First-principles data

r2SCAN+rVV10 gives one H2O molecule in amorphous Si4O5N2 (at one cell's bottleneck, in a ring of 7 Si, 3 N and 4 O atoms, centred 2.07 Å from the nearest atom of the undisturbed glass, closest contact H to O 1.73 Å, at the transition state) (remark: a learned potential made the glass; for the intact gas, which may also react with the glass; a lower path may be missing) a sum of the net Bader charges of the molecule's atoms of -0.04 e, a r_max (longest bond in the molecule) of 0.975 Å, a maximum atomic displacement of the glass of 0.27 Å and a glass-network distortion energy ΔE_dist of 1.15 eV.